At the DFT (PBE) level, monoclinic PbGeBr4 [C2/m] (cell parameters taken from PbGeCl4) (remark: doubtful) shows a conduction-band effective mass of 0.37 m0.
According to mBJ, orthorhombic AlPb2NbO6 [Pmm2] (remark: doubtful) has a conduction-band effective mass of 1.28 m0.
At the PBE+D3 level, trigonal Cu2AlGaO4 [P-31m] shows a conduction-band effective mass of 0.57 m0.
According to DFT (LDA), rhombohedral BeMg3Hg3S7 [R3m] ((0001) plane strained biaxially by +0.5%) has a conduction-band effective mass of 0.12 m0.
At the LDA+U level, rhombohedral Ag2TiWO6 [R3] (remark: doubtful) shows a conduction-band effective mass of 1.42 m0.
According to DFT (PBE), a two-dimensional crystal of W2SSe3 (uniaxially strained in-plane by +3%, normal to a shortest lattice vector, remaining dimensions unchanged) has a conduction-band effective mass of 0.32 m0.
According to DFT (PBEsol), trigonal TiSiC2 [P3m1] has a conduction-band effective mass of 0.91 m0.
According to DFT (PBE), tetragonal BST50 (BaSrTi2O6) [I4mm] has a conduction-band effective mass of 0.58 m0.